Calculated properties

| formula | space group | case | method | result |
|---|---|---|---|---|
| C5FeO5 | C2/c, #15 | under an applied pressure of 6 GPa | N12-SX | calculated E_gap 4.67 eV |
| Ba2LuScAu2Te6 | C2/m, #12 | - | HISS+SOC | calculated E_gap 0.94 eV |
| ZrNi2Si2 | I4/mmm, #139 | - | r2SCAN | E_form -0.85 eV per atom |
| MoPt3 | Pm-3m, #221 | biaxially strained by +0.75% in the (001) plane | HSE06 | net magnetic moment μ 0.56 Bohr magnetons per atom |
| TiNi2Si6 | P-3m1, #164 | biaxially strained by -2% in the (0001) plane | PBEsol | near-Fermi-level density of states (DOS, window half-width ≈ 0.2 eV) 0.385 states/eV per atom; energy relative to the unstrained structure 11.84 meV per atom; average in-plane normal stress (+ tensile, − compressive) -6.745 GPa |
| Pt2CoAl3 | P4/mmm, #123 | fixed Rh2CoAl3 cell | OFR2 | net magnetic moment μ 0.15 Bohr magnetons per atom |
| GdC2 (gadolinium dicarbide) | C2/c, #15 | - | r2SCAN | lowest zone-centre optic mode frequency (negative when imaginary) 87.27 1/cm |
| BaFePtO6 | P-31c, #163 | - | r2SCAN | V/N 14.4 A^3/atom |
| Ti2NbAl | P4/mmm | - | r2SCAN | theoretical density 5.304 g/cm³; mean nearest-neighbour distance 2.792 angstrom; unit-cell parameter a 3.296 angstrom; c-axis length 6.212 angstrom; average of the 14 shortest interatomic distances from the Nb site 2.976 angstrom |
| InGa4AlN6 | P3, #143 | under uniaxial strain of -0.5% in the [0001] direction | r2SCAN | V/N 11.8 A^3/atom |
| Li2TlGaSe4 | I-42m, #121 | [001], [110] shear strain component = +4.5% | r2SCAN | effective mass of electrons 0.16 m0 |
| α-AgSbS2 | C2/c | +2.4% biaxial strain in the (100) plane | PBEsol | effective mass of electrons 0.67 m0 |